Crystal; Symmetry; System; Method; Remark; Result
diamond cubic Si; Fd-3m; Ti on Si's site, net spin 0 μB at charge 0 and 1 μB at charge -1; DFT-HSE06; such barriers missed their lab check, and real ones can be far lower; Marcus capture barrier (electron capture at charge 0) 0.21 eV
α-quartz SiO2; P3221; complex formed by a Sn-for-Si substitution and a Mg-for-Si substitution (SnSi–MgSi), spin magnetic moments of 1 and 0 μB in charge states +1 and 0, respectively; DD-r²SCAN; "it has rearranged away from the named sites; the same atoms are lower as another defect; such barriers missed their lab check, and real ones can be far lower"; Marcus capture barrier (hole capture at charge 0) 0.16 eV
beta-Ga2O3; C2/m; vacant Ga site (VGa), 4-coordinate Ga site, mean Ga–O bond length 1.84 Å, spin-only moments 1 μB (charge 0) and 2 μB (charge -1), charge 0 in a higher-lying local minimum; HISS; "one charge is never the lowest (negative U); may be a broken-symmetry spin state; the host also self-traps holes; such barriers missed their lab check, and real ones can be far lower"; Marcus capture barrier (hole capture at charge -1) 0.01 eV
Ge; -; C–vacancy pair (VGe–CGe), spin magnetic moments of 0 and 1 μB in charge states 0 and -1, respectively; DFT-HSE06; "the spin is unsure; may be a broken-symmetry spin state; other motions may carry the capture; the carrier changes its orbital on the way; from an extrapolated curve; such barriers missed their lab check, and real ones can be far lower"; Marcus capture barrier (electron capture at charge 0) 0.49 eV
c-In2O3; -; vacant In site (VIn), on In bonded to 6 O at 2.19 Å on average, magnetization 3 μB per cell at charge +2 and 2 μB per cell at charge +1; DFT-r2SCAN; "the same atoms are lower as another defect; the spin is unsure; one charge would lose its carrier to a band; from an extrapolated curve; such barriers missed their lab check, and real ones can be far lower"; Marcus capture barrier (electron capture at charge +2) 1.10 eV
monoclinic HfO2; -; Mn-for-Hf substitution (MnHf), spin magnetic moments of 3 and 4 μB in charge states 0 and -1, respectively; DD-r²SCAN; "the host also self-traps holes; such barriers missed their lab check, and real ones can be far lower"; Marcus capture barrier (hole capture at charge -1) 0.15 eV
beta-Si3N4; -; Se-for-N substitution (SeN), 3-coordinate N site, mean N–Si bond length 1.74 Å, spin-only moments 0 μB (charge -1) and 1 μB (charge -2), charge -1 in a higher-lying local minimum; DFT-HSE06; "it has rearranged away from the named sites; one charge is never the lowest (negative U); such barriers missed their lab check, and real ones can be far lower"; "Marcus capture barrier (electron capture at charge -1) 0.03 eV; Marcus capture barrier (hole capture at charge -2) 2.20 eV"
wurtzite GaN; P63mc; interstitial Ti, net spin 1 μB at charge +3 and 2 μB at charge +2; DD-r²SCAN; "one vibration describes it poorly; such barriers missed their lab check, and real ones can be far lower"; "Marcus capture barrier (electron capture at charge +3) 0.12 eV; Marcus capture barrier (hole capture at charge +2) 0.30 eV"
monoclinic ZrO2; P21/c; Os-for-Zr substitution (OsZr), net magnetization 0 μB (q = -2), 1 μB (q = -3), metastable geometry for q = -2; HISS; "a lower electronic state was found; one charge is never the lowest (negative U); one vibration describes it poorly; from an extrapolated curve; such barriers missed their lab check, and real ones can be far lower"; Marcus capture barrier (electron capture at charge -2) 0.44 eV
4H-SiC; P63mc; B on Si's site next to a vacancy of Si, on the hexagonal site of Si and the hexagonal site of Si, net spin 3 μB at charge -2 and 2 μB at charge -3, in a metastable form at charge -3; HISS; "the spin is unsure; the pair isn't bound at some charges; such barriers missed their lab check, and real ones can be far lower"; Marcus capture barrier (electron capture at charge -2) 0.03 eV
InGaZnO4; P2/m; oxygen–indium divacancy (VO–VIn), ordered-cation model, In site coordinated by 6 O at 2.19 Å on average and O site by 3 In and 1 Zn at 2.12 Å on average, total magnetization 1 μB (q = 0) and 0 μB (q = -1); DFT-HSE06; "from an extrapolated curve; such barriers missed their lab check, and real ones can be far lower"; "Marcus capture barrier (electron capture at charge 0) 0.14 eV; classical capture barrier from the configuration-coordinate curves (hole capture at charge -1) 0.00 eV; Marcus capture barrier (hole capture at charge -1) 0.00 eV"
corundum (Al2O3); -; Ru-for-Al substitution (RuAl), spin magnetic moments of 2 and 1 μB in charge states +1 and 0, respectively; DFT-HSE06; such barriers missed their lab check, and real ones can be far lower; Marcus capture barrier (hole capture at charge 0) 0.70 eV